First-principles data

hexagonal GaN, boron–beryllium defect pair (B_Ga–Beᵢ), charge 0, C1 but nearly Cs symmetry, local vibrational mode: the 11th highest of 13, in a phonon gap; r2SCAN; proportion of the vibrational mode's kinetic energy localised on the beryllium of the defect 0.23; proportion of the vibrational mode's kinetic energy carried by an N neighbour 1.52 Å away from the B of the defect (greater share of 2 such neighbours) 0.21; KE(N)/KE(mode) for N at 1.52 Å from defect B (lower ratio of 2 such atoms) 0.20; proportion of the vibrational mode's kinetic energy localised on the boron of the defect 0.11; mode kinetic energy fraction on N at 1.43 Å from the defect's B 0.05; angle between the c axis and the displacement of the defect Be atom 90 °